Simulation summary

According to PET-OMat-S (machine-learned potential), NiMn2Cr [Fm-3m, #225] (ε_biax = +2.4% in the (001) plane) (remark: without LO-TO splitting) has an ω_max(Γ) of 238 1/cm.
At the DFT (LDA) level, La2Co2SnSi [P4mm] shows a total magnetic moment per atom of 0.21 μB/atom.